an isolated system of one neutral manganese atom and one neutral tin atom (lowest electronic state found, classical scattering by the repulsive part of the potential, by centre-of-mass energy) was studied in scalar-relativistic LDA (remark: not checked against measurements), where its momentum-transfer cross section (at 100 eV) equals 4.42 Å², its momentum-transfer cross section (at 300 eV) equals 2.73 Å², its momentum-transfer cross section (at 1000 eV) equals 1.44 Å² and its momentum-transfer cross section (at 3000 eV) equals 0.766 Å².
Within scalar-relativistic LDA, an isolated system of one neutral copper atom and one neutral technetium atom (lowest electronic state found, classical scattering by the repulsive part of the potential, by centre-of-mass energy) (remark: not checked against measurements) is found to have a momentum-transfer cross section (at 100 eV) of 3.84 Å², a momentum-transfer cross section (at 300 eV) of 2.45 Å², a momentum-transfer cross section (at 1000 eV) of 1.39 Å² and a momentum-transfer cross section (at 3000 eV) of 0.755 Å².
Within scalar-relativistic LDA, an isolated system of one neutral titanium atom and one neutral technetium atom (lowest electronic state found, classical scattering by the repulsive part of the potential, by centre-of-mass energy) (remark: not checked against measurements) is found to have a momentum-transfer cross section (at 100 eV) of 3.49 Å², a momentum-transfer cross section (at 300 eV) of 2.32 Å², a momentum-transfer cross section (at 1000 eV) of 1.33 Å² and a momentum-transfer cross section (at 3000 eV) of 0.673 Å².
Within scalar-relativistic LDA, an isolated pair of neutral Co and Br atoms (lowest electronic state found, classical scattering by the repulsive part of the potential, by centre-of-mass energy) (remark: not checked against measurements) is found to have a momentum-transfer cross section (at 100 eV) of 3.61 Å², a momentum-transfer cross section (at 300 eV) of 2.31 Å², a momentum-transfer cross section (at 1000 eV) of 1.27 Å² and a momentum-transfer cross section (at 3000 eV) of 0.646 Å².
an isolated system of one neutral sodium atom and one neutral tantalum atom (lowest electronic state found, classical scattering by the repulsive part of the potential, by centre-of-mass energy) was studied in scalar-relativistic r2SCAN (remark: not checked against measurements), where its momentum-transfer cross section (at 100 eV) equals 3.60 Å², its momentum-transfer cross section (at 300 eV) equals 2.08 Å², its momentum-transfer cross section (at 1000 eV) equals 1.08 Å² and its momentum-transfer cross section (at 3000 eV) equals 0.541 Å².
an isolated system of one neutral phosphorus atom and one neutral tungsten atom (lowest electronic state found, classical scattering by the repulsive part of the potential, by centre-of-mass energy) was studied in scalar-relativistic Hartree-Fock (remark: not checked against measurements), where its momentum-transfer cross section (at 100 eV) equals 4.10 Å², its momentum-transfer cross section (at 300 eV) equals 2.50 Å², its momentum-transfer cross section (at 1000 eV) equals 1.30 Å² and its momentum-transfer cross section (at 3000 eV) equals 0.662 Å².
an isolated pair of neutral Ne and Tc atoms (lowest electronic state found, classical scattering by the repulsive part of the potential, by centre-of-mass energy) was studied in scalar-relativistic MP2 (remark: not checked against measurements), where its momentum-transfer cross section (at 100 eV) equals 3.13 Å², its momentum-transfer cross section (at 300 eV) equals 1.78 Å², its momentum-transfer cross section (at 1000 eV) equals 0.908 Å² and its momentum-transfer cross section (at 3000 eV) equals 0.424 Å².
Within scalar-relativistic CCSD(T), an isolated system of one neutral strontium atom and one neutral ruthenium atom (lowest electronic state found, classical scattering by the repulsive part of the potential, by centre-of-mass energy) (remark: not checked against measurements) is found to have a momentum-transfer cross section (at 100 eV) of 4.55 Å², a momentum-transfer cross section (at 300 eV) of 3.01 Å², a momentum-transfer cross section (at 1000 eV) of 1.71 Å² and a momentum-transfer cross section (at 3000 eV) of 0.888 Å².
Within scalar-relativistic LDA, an isolated system of one neutral iodine atom and one neutral thallium atom (lowest electronic state found, classical scattering by the repulsive part of the potential, by centre-of-mass energy) (remark: not checked against measurements) is found to have a momentum-transfer cross section (at 100 eV) of 6.02 Å², a momentum-transfer cross section (at 300 eV) of 3.98 Å², a momentum-transfer cross section (at 1000 eV) of 2.33 Å² and a momentum-transfer cross section (at 3000 eV) of 1.30 Å².
Within scalar-relativistic CCSD(T), an isolated system of one neutral manganese atom and one neutral nickel atom (lowest electronic state found, classical scattering by the repulsive part of the potential, by centre-of-mass energy) (remark: not checked against measurements; less sure, as one determinant describes the pair poorly) is found to have a momentum-transfer cross section (at 100 eV) of 3.07 Å², a momentum-transfer cross section (at 300 eV) of 1.91 Å², a momentum-transfer cross section (at 1000 eV) of 1.04 Å² and a momentum-transfer cross section (at 3000 eV) of 0.551 Å².
an isolated system of one neutral indium atom and one neutral bismuth atom (lowest electronic state found, classical scattering by the repulsive part of the potential, by centre-of-mass energy) was studied in scalar-relativistic r2SCAN (remark: not checked against measurements), where its momentum-transfer cross section (at 100 eV) equals 5.89 Å², its momentum-transfer cross section (at 300 eV) equals 3.93 Å², its momentum-transfer cross section (at 1000 eV) equals 2.30 Å² and its momentum-transfer cross section (at 3000 eV) equals 1.28 Å².
Within scalar-relativistic r2SCAN, an isolated system of one neutral magnesium atom and one neutral copper atom (lowest electronic state found, classical scattering by the repulsive part of the potential, by centre-of-mass energy) (remark: not checked against measurements) is found to have a momentum-transfer cross section (at 100 eV) of 2.81 Å², a momentum-transfer cross section (at 300 eV) of 1.67 Å², a momentum-transfer cross section (at 1000 eV) of 0.800 Å² and a momentum-transfer cross section (at 3000 eV) of 0.367 Å².